At the SCAN level, Cs$_{2}$Sn$_{2}$Br$_{2}$Cl$_{3}$I in Amm2, no. 38 (remark: doubtful: it includes the strain energy of another functional's geometry) shows an enthalpy of mixing ΔH$_{mix}$ from the Amm2 end members Cs$_{2}$Sn$_{2}$Cl$_{5}$I and Cs$_{2}$Sn$_{2}$Br$_{5}$I of -4.028 meV atom⁻¹.